Computed values

Formula & Symmetry & Theory & Result \\
\hline
La3Ir2Al4 & C2/m, #12 & r2SCAN meta-GGA & volume per atom 23 Å³ per atom \\
HfZr4C4 & I4/m & r2SCAN meta-GGA & elastic constant C16 3.9 GPa \\
La2YSnC & P4/mmm, #123 & r2SCAN meta-GGA & optical absorption per unit volume of a small spherical particle in water between 400 and 700 nm 14 μm²/μm³; optical absorption per unit volume of a small spherical particle in water between 700 and 1350 nm 7.1 μm²/μm³ \\
Ba5BiP2 & I4/mcm, #140 & r2SCAN+rVV10 & log-log slope of magnetic moment versus volume 0.12; incompressibility K 29.1 GPa \\